Fe₄SSb₄Se₃ in P1, #1; r2SCAN; enthalpy of mixing ΔH_mix from the P21/c end members FeSbSe and FeSbS: 7.568 meV per atom